Calculated properties

Task: estimate the one-shot HSE06 on r2SCAN+rVV10 orbitals and geometries result for a free-standing (001) film of 6 cation layers cut from antipolar orthorhombic (Pbca) Hf0.5Zr0.5O2 (indexed on a 10.0 × 5.2 × 5.1 Å cell, Hf and Zr in alternate planes, bare, doped with 2 N for O and 1 O vacancy per 53 Å² cell, dopants in the second cation layer) (remark: not checked against measurements; includes a lasting rearrangement of the host; includes a move of the O vacancy to the surface; the k-mesh can miss a band edge).
Answer: ionisation energy at the face closer to the dopants 7.99 eV, ionisation potential of the surface furthest from the dopants 7.40 eV, electron affinity χ on the dopant side 3.30 eV, electron affinity of the far surface 2.72 eV and calculated energy gap (counting any surface states) 4.7 eV